Computed values

Q: What does r2SCAN give for Pd$_{2}$RhS$_{4}$ (Imma, orthorhombic)?
A: The unscreened plasma energy of free electrons is 2.51 eV, the least unscreened plasma energy over polarisations is 2.36 eV, the lowest plasmon is 20.37 eV, the sunlight absorbed by an opaque piece is 51 %, the daylight through a 10 nm film is 28 % and the width of hyperbolic range is 0.00 eV.

Task: estimate the r2SCAN result for MgVRh (I4/mmm, tetragonal).
Answer: unscreened plasma energy of free electrons 2.97 eV, least unscreened plasma energy over polarisations 1.67 eV, lowest plasmon 10.91 eV, plasmonic quality −ε1/ε2 at 633 nm 0.08, sunlight absorbed by an opaque piece 38 % and daylight through a 10 nm film 15 %

Task: estimate the r2SCAN result for YMg$_{11}$Pd (C2/m, monoclinic).
Answer: unscreened plasma energy of free electrons 4.61 eV, least unscreened plasma energy over polarisations 4.45 eV, lowest plasmon 11.02 eV, plasmonic quality −ε1/ε2 at 633 nm 0.68, sunlight absorbed by an opaque piece 25 % and daylight through a 10 nm film 20 %

Q: What does r2SCAN give for Cu3Au-type TaIr$_{3}$?
A: The unscreened plasma energy of free electrons is 5.38 eV, the lowest plasmon is 9.22 eV, the sunlight absorbed by an opaque piece is 43 %, the daylight through a 10 nm film is 11 % and the mean interband ε2 from 800 to 2500 nm is 23.

Task: estimate the r²SCAN+rVV10 result for Fr$_{2}$AgBr$_{4}$ (I4/mmm, tetragonal).
Answer: unscreened plasma energy of free electrons 1.62 eV, least unscreened plasma energy over polarisations 0.35 eV, lowest plasmon 1.21 eV, width of clear window above plasmon 0.00 eV, sunlight absorbed by an opaque piece 78 % and daylight through a 10 nm film 87 %

Q: What does r2SCAN give for ZrRe$_{2}$ (P6$_{3}$/mmc, hexagonal)?
A: The unscreened plasma energy of free electrons is 4.14 eV, the least unscreened plasma energy over polarisations is 4.02 eV, the plasmonic quality −ε1/ε2 at 633 nm is 0.14, the sunlight absorbed by an opaque piece is 38 %, the daylight through a 10 nm film is 15 % and the mean interband ε2 from 800 to 2500 nm is 44.

Task: estimate the r2SCAN result for PrFeGe$_{3}$ (I4mm, tetragonal).
Answer: unscreened plasma energy of free electrons 3.25 eV, lowest plasmon 15.97 eV, sunlight absorbed by an opaque piece 44 %, daylight through a 10 nm film 18 %, width of hyperbolic range 0.00 eV and mean interband ε2 from 800 to 2500 nm 33

Task: estimate the r2SCAN result for Ca$_{3}$PtN (Pnma, orthorhombic).
Answer: unscreened plasma energy of free electrons 2.88 eV, least unscreened plasma energy over polarisations 2.82 eV, lowest plasmon 10.54 eV, sunlight absorbed by an opaque piece 63 %, daylight through a 10 nm film 59 % and width of hyperbolic range 0.00 eV